DFT results

Within r²SCAN ΔSCF on r²SCAN+rVV10 geometries, a surface Ru atom (bonded to H and 9 Ru; 1.2 Å below the adsorbate-free surface's top heavy atom; one of 2 alike) beside intact adsorbed ZnEt2 on O(2×2)/Ru(0001) surface with hcp-site O at 1/4 ML coverage (θ = 0.57 nm⁻²) (remark: its lab check passed, but had no case like this; at best metastable, as a reacted form is lower) is found to have a Ru 3d5/2 core-level binding energy relative to E_F (calibrated against one experimental peak) of 279.56 eV, an E_B(Ru 3d5/2) − E_B(substrate Ru 3d5/2) of -0.43 eV, a Ru 3d5/2 initial-state shift vs. the substrate line of -0.40 eV and a relaxation contribution to the Ru 3d5/2 chemical shift with respect to the substrate peak of -0.03 eV.